* a-InGaZnO4 at a low density of 5.53 g/cm³, O atom (bonded to 2 In and 1 Zn at 1.94 to 2.07 Å), no defects, quench #5: HSE06 on r2SCAN geometries (remark: such values missed their lab check; a learned potential made the glass) ¹⁷O quadrupolar coupling constant C_Q 5.01 MHz
* amorphous SiO2 with 4.1 OH per nm², inhibitor layer of pinacolborane (bound by HBpin + H* → BC6H12O2* + H2), 1.45 nm² cell: ωB97M-V//r2SCAN+rVV10 (remark: r2SCAN+rVV10 missed its lab check on layers' densities and losses; one patch of a glass that a learned potential made; sensitive to the site; the slab has a lower form; this layer may not form) reaction energy per newly adsorbed molecule as the surface density rises from 0 to 0.7 molecules/nm² -1.78 eV, reaction energy per newly adsorbed molecule as the surface density rises from 0.7 to 1.4 molecules/nm² -1.21 eV, reaction energy per newly adsorbed molecule as the surface density rises from 1.4 to 2.1 molecules/nm² -1.52 eV, reaction energy per newly adsorbed molecule as the surface density rises from 2.1 to 2.8 molecules/nm² -1.02 eV, reaction energy per newly adsorbed molecule as the surface density rises from 2.8 to 3.4 molecules/nm² -0.41 eV